According to r²SCAN, the (2-1-13) surface plane of octalithium plumbate (R-3) (Li-terminated, with Li, Li and 2 O beneath, from the bulk band edges) has an electron affinity of 1.94 eV. According to HSE, the (0 0 1) surface plane of SrAg2GeF8 (P2/m) (terminated by half a plane of Ag, with F beneath, from the bulk band edges) has an electron affinity of 2.50 eV. According to HSE, the (0001) surface plane of WMoS4 (P-3m1) (S-terminated, with W, S, S and Mo beneath, from the bulk band edges) has an electron affinity of 4.20 eV. At the HSE level, the (1 1 0) surface plane of MgAlF5 (Immm) (terminated by half a plane of F, with F and MgAlF2 beneath, from the bulk band edges) shows an electron affinity of 1.91 eV. According to HSE, the (1 0 0) surface plane of Sr2PdIrO6 (C2/m) (Sr-terminated, with O beneath, from the bulk band edges) has an electron affinity of 1.86 eV. According to r²SCAN, the (0 1 0) surface plane of Sr2Bi2O2Se3 (C2/m) (terminated by Se (out of Sr2Bi2O2Se3), with Sr2Bi2O2Se2 (out of Sr2Bi2O2Se3) and Sr2Bi2O2Se3 beneath, from the bulk band edges) has an electron affinity of 3.64 eV. At the HSE level, the (0 1 0) surface plane of CsCO2N6 (P21/c) (O-terminated, with CsN beneath, from the bulk band edges) shows an electron affinity of 2.57 eV. At the HSE level, the (1 0 0) surface plane of neodymium orthoferrite perovskite (terminated by 2 O, with Nd beneath, from the bulk band edges) (remark: 4f levels left out) shows an electron affinity of 3.13 eV. According to HSE, the (112) surface of SrRuO4 (I41/a) (ending in O over O, from the bulk band edges) has an electron affinity of 4.33 eV. According to HSE, the (10-14) surface of NaNbS2 (P63/mmc) (ending in S over S and Na2Nb2, from the bulk band edges) has an electron affinity of 2.65 eV. According to r²SCAN, the (1 0 0) surface plane of Ga2GeO4 (Ama2) (O-terminated, with Ga beneath, from the bulk band edges) has an electron affinity of 2.91 eV. According to HSE, the (0001) surface plane of lithium arsenide (P63/mmc) (Li-terminated, with LiAs beneath, from the bulk band edges) has an electron affinity of 2.10 eV. According to HSE, the (0 0 1) surface plane of Ba4MnGa2S6F4 (Cmce) (terminated by half a plane of F, with Ga beneath, from the bulk band edges) has an electron affinity of 1.96 eV. According to r2SCAN+rVV10, the (1 0 -1) surface plane of CaY2Te2Se2 (P2/m) (terminated by half a plane of YSe2, with Te beneath, from the bulk band edges) has an electron affinity of 4.56 eV. At the HSE level, the (001) surface of BaCu2Te2 (Pnma) (ending in Ba over Te, from the bulk band edges) shows an electron affinity of 2.14 eV. According to HSE, the (1 0 1) surface plane of In2GeSe (I-42d) (terminated by half a plane of In, with Se beneath, from the bulk band edges) has an electron affinity of 4.76 eV. According to r2SCAN+rVV10, the (1 1 -1) surface plane of AgInSeS (Cc) (Ag-terminated, with S beneath, from the bulk band edges) has an electron affinity of 5.19 eV. According to HSE, the (1 1 0) surface plane of ZnSnSbAs (Cc) (terminated by half a plane of Sb, with Zn beneath, from the bulk band edges) has an electron affinity of 4.02 eV. According to HSE, the (011) surface of Gd3NbO7 (C2221) (ending in O over O and O, from the bulk band edges) has an electron affinity of 2.69 eV. At the HSE level, the (101) surface of SrCaZn2F8 (I-4) (ending in CaF over F, from the bulk band edges) shows an electron affinity of 1.03 eV. According to HSE, the (1 1 0) surface plane of zirconium(IV) chloride (P2/c) (Cl-terminated, with Cl beneath, from the bulk band edges) has an electron affinity of 4.11 eV. According to r2SCAN+rVV10, the (10-14) surface of CsGdS2 (R-3m) (ending in S over CsGd, from the bulk band edges) has an electron affinity of 2.19 eV. At the HSE level, the (1 0 0) surface plane of PdTe2O5 (C2/c) (Te-terminated, with 2 O beneath, from the bulk band edges) shows an electron affinity of 3.20 eV. According to HSE, the (1 1 0) surface plane of Zn4TeSe3 (P-43m) (Zn2Se2-terminated, with Zn2TeSe beneath, from the bulk band edges) has an electron affinity of 3.88 eV.